At the ωB97M-V without VV10//ωB97X-D3(BJ) level, gaseous Ru(C6H6)2 (name: bis(benzene)ruthenium) shows a dipole moment of 2.59 D. According to scalar-relativistic r2SCAN, an isolated system of one neutral mercury atom and one neutral lead atom (lowest electronic state found, positive if the Pb end is positive) has a dipole moment (2.8 Å apart) of -1.07 D. According to ωB97M-V without VV10//ωB97X-D3(BJ), gaseous Cd(OH) (name: hydroxocadmium) has a dipole moment of 2.52 D. At the rev-vdW-DF2 level, gaseous Ru(C10H18N2P)2(nbd) (C10H18N2P has SMILES CC(C)(C)c1n[n-]c(C(C)(C)C)p1) (from the crystal with space group P-1, 2 formula units per primitive cell, an ordered model of a disordered crystal) shows a dipole moment of 3.47 D, a mean Ru-N bond length of 2.099 Å and a mean Ru-C bond length of 2.135 Å. At the ωB97M-V without VV10//ωB97X-D3(BJ) level, gaseous BMe(OMe) (name: methoxo(methyl)boron) shows a dipole moment of 1.03 D. At the rev-vdW-DF2 level, gaseous Cd(C11H22N2PSSe)2 (C11H22N2PSSe has SMILES CC(C)P(=S)(N=C([Se-])N1CCCC1)C(C)C) (from the crystal with space group P-1, 2 formula units per primitive cell, an ordered model of a disordered crystal) shows a dipole moment of 0.98 D, a mean Cd-S bond length of 2.575 Å and a mean Cd-Se bond length of 2.626 Å. According to PBE0-D3(BJ), gaseous Rh(hfac)(C2H4)2 (hfac: hexafluoroacetylacetonato) has a dipole moment of 2.38 D, a HOMO energy of -6.69 eV, a calculated HOMO-LUMO gap of 4.06 eV, a zero-point energy of 466.1 kJ/mol, a standard entropy at 298 K of 573 J/(mol K) and a harmonic wavenumber of the strongest infrared band of 1239 cm-1. According to scalar-relativistic r2SCAN, an isolated system of one neutral lithium atom and one neutral rhenium atom (lowest electronic state found, positive if the Re end is positive) has a dipole moment (1.5 Å apart) of -2.33 D, a dipole moment (1.6 Å apart) of -2.45 D, a dipole moment (1.8 Å apart) of -2.89 D, a dipole moment (2 Å apart) of -3.15 D and a dipole moment (2.2 Å apart) of -3.39 D. According to rev-vdW-DF2, gaseous Zn2(S2CNEt2)2(Et)2 (from the crystal with space group P21/c, 2 formula units per primitive cell) has a dipole moment of 0.00 D, a lowest harmonic wavenumber of 11 cm-1, a mean Zn-S bond length of 2.476 Å and a mean Zn-C bond length of 1.975 Å. At the scalar-relativistic r2SCAN level, an isolated system of one neutral antimony atom and one neutral tellurium atom (lowest electronic state found, positive if the Te end is positive) shows a dipole moment (2.4 Å apart) of -0.75 D. According to PBE0-D3(BJ), gaseous NbF4(OiPr) has a dipole moment of 5.21 D, a HOMO energy of -9.83 eV, a calculated HOMO-LUMO gap of 7.51 eV, a zero-point energy of 281.5 kJ/mol, a standard entropy at 298 K of 467 J/(mol K) and a harmonic wavenumber of the strongest infrared band of 689 cm-1. At the PBE0-D3(BJ) level, gaseous BH3(SMe2) shows a dipole moment of 4.60 D, a HOMO energy of -7.82 eV, a calculated HOMO-LUMO gap of 7.46 eV, a zero-point energy of 281.6 kJ/mol, a standard entropy at 298 K of 328 J/(mol K) and a harmonic wavenumber of the strongest infrared band of 2517 cm-1. According to PBE0-D3(BJ), gaseous TaEt4 has a dipole moment of 0.00 D, a HOMO energy of -4.12 eV, a calculated HOMO-LUMO gap of 2.88 eV, a zero-point energy of 661.6 kJ/mol, a standard entropy at 298 K of 550 J/(mol K) and a harmonic wavenumber of the strongest infrared band of 3023 cm-1. According to ωB97M-V without VV10//ωB97X-D3(BJ), gaseous InBr (name: indium monobromide) has a dipole moment of 3.42 D. At the ωB97X-D3(BJ) level, gaseous CoH(CH2CHCH2)Cl(CO)2 (remark: a species has a lower, rearranged form) shows a dipole moment of 4.88 D. According to PBE0-D3(BJ), gaseous [La(iBu)3]2 has a dipole moment of 0.59 D, a HOMO energy of -5.07 eV, a calculated HOMO-LUMO gap of 4.70 eV, a zero-point energy of 1885.0 kJ/mol, a standard entropy at 298 K of 998 J/(mol K) and a harmonic wavenumber of the strongest infrared band of 3021 cm-1. According to PBE0-D3(BJ), gaseous Bi(iPr)Cl2 has a dipole moment of 4.06 D, a HOMO energy of -7.21 eV, a calculated HOMO-LUMO gap of 5.35 eV, a zero-point energy of 249.8 kJ/mol, a standard entropy at 298 K of 418 J/(mol K) and a harmonic wavenumber of the strongest infrared band of 3028 cm-1. At the ωB97M-V without VV10//ωB97X-D3(BJ) level, gaseous Hf(NEt2) (name: (diethylamido)hafnium) shows a dipole moment of 1.32 D. According to ωB97X-D3(BJ), gaseous WO2(SiH3)Cl has a dipole moment of 2.25 D. At the PBE0-D3(BJ) level, gaseous Sn(SiMe3)4 shows a dipole moment of 0.01 D, a HOMO energy of -6.32 eV, a calculated HOMO-LUMO gap of 5.95 eV, a zero-point energy of 1170.0 kJ/mol, a standard entropy at 298 K of 846 J/(mol K) and a harmonic wavenumber of the strongest infrared band of 858 cm-1. According to rev-vdW-DF2, gaseous Ga(C5H11N)Cl3 (C5H11N has SMILES C1CCNCC1) (from the crystal with space group P-1, 2 formula units per primitive cell) has a dipole moment of 7.70 D, a lowest harmonic wavenumber of 33 cm-1, a mean Ga-Cl bond length of 2.169 Å and a mean Ga-N bond length of 2.057 Å. According to ωB97M-V without VV10//ωB97X-D3(BJ), gaseous NiCl2(C2H4) (name: dichloro(ethylene)nickel) has a dipole moment of 3.72 D. At the PBE0-D3(BJ) level, gaseous WF5(OtBu) shows a dipole moment of 6.00 D, a HOMO energy of -9.86 eV, a calculated HOMO-LUMO gap of 6.46 eV, a zero-point energy of 362.9 kJ/mol, a standard entropy at 298 K of 501 J/(mol K) and a harmonic wavenumber of the strongest infrared band of 680 cm-1. At the ωB97M-V without VV10//ωB97X-D3(BJ) level, gaseous BH(OiPr) (name: hydrido(isopropoxo)boron) shows a dipole moment of 2.05 D.